| crystal | symmetry | case | method | result |
|---|---|---|---|---|
| In3AlN2P2 | Cmm2 | Hg substituting for In (site 2 of 2), 16.7% Hg | vdW-DF2 | electronic DOS in a window of about ±0.4 eV centered on the Fermi energy 0.159 states/eV per atom |
| trigonal Sn3S5Se | P3m1, No. 156 | point defect P_S (site 1 of 5), on 1 of 20 sublattice sites | PET-OMat-S+D3(BJ) (machine-learned potential) | ΔE_sub 1.89 eV |